First-principles data

When trigonal ordered Ga0.875Al0.125S (No. 156) is calculated with rVV10, the electron effective mass is 0.20 m_e.